We ran HSE06 on substitutional sulfur on the carbon site complexed with substitutional titanium on the silicon site in 4H-SiC (P63mc) (4H polytype, charge 0, spin 1, on the quasi-cubic site of C and the quasi-cubic site of Si, about C3v symmetry, nucleus: Si with 4 C at 1.83 to 1.94 Å, 2.71 Å from the atom with the most spin, mean of 3 alike) (remark: the isotropic part lacks core polarization) and found that its ²⁹Si a_iso is -10.9 MHz and its axial component b of the ²⁹Si hyperfine tensor (A∥ = a + 2b) is -0.45 MHz.

We ran optB88-vdW//rev-vdW-DF2 on MoI4 adsorbed on the CH3-precovered Si-terminated Mo3Si(110) surface (7.4 CH3/nm²) (slab cell with a surface area of 1.35 nm²) (remark: the same calculation in rev-vdW-DF2 missed its lab check on clean surfaces; it may split as it lands; the layer has a lower arrangement that the search missed; it binds differently on the clean surface) and found that its E_ads − E_ads(clean surface), positive if weaker is 3.24 eV.